Computed values

r²SCAN+rVV10 predicts that a free-standing (001) film of 6 cation layers cut from polar orthorhombic (Pca21) HfO2 (polar axis c, with 1 HF taken up on each face per 26 Å² cell, faces named by its polarization as cut) (remark: not checked against measurements; the film left that phase as it relaxed, and what it became depends on the search) has an excess normal force per unit width per face along the 5.01 Å cell edge (positive in tension) of -3.28 N/m, an excess stress per surface transverse to the 5.01 Å cell edge (positive values tensile) of 4.55 N/m and an absolute excess shear stress per surface along the 5.01 Å lattice vector of 1.65 N/m.